{"compound": "GdTi4Fe5", "space_group": "P4/mmm", "method": "r2SCAN", "maximum magnetic moment on an individual atom [Bohr magnetons]": 7.44, "saturation magnetization [T]": 0.19, "modulus of the electron spin polarization P(EF) [%]": 41}
{"compound": "Mn2In2O7", "space_group": "Fd-3m", "method": "r2SCAN+U", "density ρ [g/cm3]": 6.50, "formation energy with respect to competing phases [meV atom⁻¹]": -26}
{"compound": "LaNb₂O₆", "space_group": "C2/m, no. 12", "method": "r2SCAN", "density ρ [g/cm3]": 5.45, "formation energy with respect to competing phases [meV atom⁻¹]": 70, "cohesive energy [eV atom⁻¹]": 6.90, "total density of states (TDOS) at EF [per eV per atom]": 0.08}
{"compound": "Mg2SiO4", "space_group": "Pmma", "method": "r2SCAN", "total magnetic moment per atom [μB/atom]": 0.00}
{"compound": "Fe₃MoO₆", "space_group": "R3, no. 146", "method": "r2SCAN+U", "maximum magnetic moment on an individual atom [Bohr magnetons]": 3.91, "saturation magnetization [T]": 0.22, "energy of the lowest non-ferromagnetic order relative to the ferromagnetic state [meV per magnetic atom]": -258}
{"compound": "columbite-type ZnV₂O₆", "method": "r2SCAN+rVV10", "density ρ [g/cm3]": 4.90, "formation energy with respect to competing phases [meV atom⁻¹]": -19, "cohesive energy [eV atom⁻¹]": 5.56, "expt.": "ZnV2O6 (C2): density = 4350 kg/m³"}
{"compound": "K₂Se₂O₇", "space_group": "C2/c, no. 15", "method": "HSE06", "calculated minimum vertical gap between the valence and conduction bands [eV]": 5.52, "density ρ [g/cm3]": 3.05, "formation energy with respect to competing phases [meV atom⁻¹]": -31}
{"compound": "B2 AuZn(111) slab", "space_group": "Pm-3m, no. 221", "method": "r2SCAN", "surface energy σ [J/m²]": 0.95}
{"compound": "ordered Sn₀.₅Ge₀.₅(101) slab", "space_group": "Pmma, no. 51", "method": "r2SCAN", "valence band maximum below the vacuum level [eV]": 4.73}
{"compound": "Bi₂RuO₅", "space_group": "P-1, no. 2", "method": "r2SCAN+rVV10", "density ρ [g/cm3]": 8.61, "formation energy with respect to competing phases [meV atom⁻¹]": 50, "cohesive energy [eV atom⁻¹]": 4.51}
{"compound": "Ga2SeS", "space_group": "R3m", "system": "light: 405, lifetime: 1, gap: HSE06, bands: semilocal", "method": "HSE06, with r2SCAN's spin-orbit correction", "calculated energy gap of the cell's light-absorbing material [eV]": 2.15}
{"compound": "GdIBr", "space_group": "R3m", "method": "r2SCAN+rVV10 fit to orders, Monte Carlo", "TC from Jij fitted to energies of spin configurations [K]": 324}
{"compound": "CsKCoH₃", "space_group": "P3m1, no. 156", "method": "r2SCAN", "volume [A^3/atom]": 26.4}
{"compound": "Y2ZnGeO6", "space_group": "I41/a", "method": "r2SCAN", "volume [A^3/atom]": 12.3}
{"compound": "Fe₅AsN₄", "space_group": "Pmm2, no. 25", "method": "r2SCAN+rVV10", "volume [A^3/atom]": 11.6}
{"compound": "CrNb₃Se₈(0001) slab", "space_group": "P-3m1, no. 164", "method": "r2SCAN+rVV10", "surface energy σ [J/m²]": 0.19}